DFT results

Calculations on the initial uptake of tricarbonyl(1,3-cyclohexadiene)ruthenium with no inhibitor on clean Ru(0001) vs. SiOCH modelled as methylated a-SiO2 with 2.8 Si-CH3/nm² and 1.4 OH/nm² (precursor at 10 Pa) with transition-state theory on optB88-vdW//r2SCAN+rVV10 (no better than guessing on published processes) (remark: r2SCAN+rVV10 missed its lab check on sticking probabilities; first steps on ideal surfaces, not a film's selectivity; one patch of a glass that a learned potential made; the limits are for a further step that takes 1 s or no time; the slab may have a lower form; this approach missed its lab check on selectivity; uptake on Ru(0001) may be too high) yield a lower limit of log10 r_uptake(Ru(0001)) − log10 r_uptake(SiOCH) at 150 °C of 11.7, a lower limit of log10 r_uptake(Ru(0001)) − log10 r_uptake(SiOCH) at 250 °C of 10.7, a lower limit of log10 r_uptake(Ru(0001)) − log10 r_uptake(SiOCH) at 350 °C of 10.0, an upper limit of log10(R_Ru(0001)/R_SiOCH) for uptake at 150 °C of 13.3, an upper limit of log10(R_Ru(0001)/R_SiOCH) for uptake at 250 °C of 12.6 and an upper limit of log10(R_Ru(0001)/R_SiOCH) for uptake at 350 °C of 11.4.